Simulation summary

compound & space group & theory & magnetic moment [μB/atom] \\
\hline
FeGa2Al6 & P-62m & r2SCAN meta-GGA & 0.05 \\